DFT results

1. Sc3Se4 (No. 12): r2SCAN+rVV10 energy of formation -1.98 eV/atom
2. Ba2FeWO6 (No. 139): r2SCAN+U energy of formation -2.68 eV/atom
3. GdAu3O6 (No. 12): r2SCAN energy of formation -1.08 eV/atom
4. Cu2Al4Bi (No. 139): r2SCAN energy of formation -0.13 eV/atom
5. TaVSn2Sb2 (No. 22): r2SCAN energy of formation -0.06 eV/atom
6. LaSbS3 (No. 14): r2SCANh energy of formation -1.43 eV/atom
7. HfSi2 (No. 180): r2SCAN energy of formation -0.46 eV/atom
8. RhMoO4 (Cmmm): r2SCAN+U energy of formation -1.59 eV/atom
9. In2Bi3 (I-43d): r2SCAN energy of formation 0.17 eV/atom
10. CsAgTe (C2/m): r2SCAN+rVV10 energy of formation -0.75 eV/atom
11. AcZrNbO6 (No. 163): r2SCAN energy of formation -3.48 eV/atom
12. sulvanite-type Cu3NbTe4 (No. 215): HSE06 energy of formation -0.43 eV/atom
13. HgAl2Te4 (No. 82): HSEsol energy of formation -0.50 eV/atom
14. Eu2Ag7Zn2In8 (No. 12): r2SCAN energy of formation -0.23 eV/atom
15. MnV2O6 (Pbcn): r2SCAN energy of formation -2.45 eV/atom; vs measured: MnV2O6 (C2/m): formation enthalpy = -477.9 kcal/mol (298 K, calorimetry)
16. KHg2NbMo2Te2Se4 (Cmcm): r2SCAN+rVV10 energy of formation -0.68 eV/atom
17. anatase TiO2 (No. 141): optB86b-vdW energy of formation -3.23 eV/atom; vs measured: formation enthalpy = -939.7 kJ/mol, or -3.246 eV/atom (anatase, 298 K)
18. RhIr2Sn3 (No. 38): r2SCAN energy of formation -0.33 eV/atom
19. Mg5Pd5Sb (No. 156): r2SCAN+rVV10 energy of formation -0.68 eV/atom
20. Tm3Au3Sb4 (No. 220): r2SCAN energy of formation -0.88 eV/atom
21. Rb2SiO3 (No. 176): r2SCAN energy of formation -2.33 eV/atom; vs measured: Rb2SiO3 (phase not stated): formation enthalpy = -352.8 kcal/mol (single crystal, 298 K)
22. K2TaNbO6 (R3m): HSE06 energy of formation -2.66 eV/atom
23. CdInSbTe (No. 160): r2SCAN+rVV10 energy of formation -0.34 eV/atom
24. HfAl2 (No. 227): r2SCAN energy of formation -0.51 eV/atom
25. ordered Zr0.875Ti0.125N (No. 225): r2SCAN energy of formation -1.92 eV/atom
26. In3Se2 (R-3m): r2SCAN+rVV10 energy of formation -0.48 eV/atom
27. paramontroseite VO2 (Pnma): r2SCAN energy of formation -2.57 eV/atom; vs measured: VO2 (alpha, monoclinic, P21/c): formation enthalpy = -717.6 kJ/mol, or -2.479 eV/atom (298 K)
28. Ba2Sn3O8 (C2/m): r2SCAN energy of formation -2.28 eV/atom
29. Mg2GaSbN4 (Pmn21): r2SCAN energy of formation -0.56 eV/atom
30. SiPo2 (No. 14): r2SCAN energy of formation 0.09 eV/atom
31. Cs2CdGeTe4 (No. 5): r2SCAN+rVV10 energy of formation -0.72 eV/atom
32. Ba3Sc2IrO9 (No. 71): r2SCAN energy of formation -2.85 eV/atom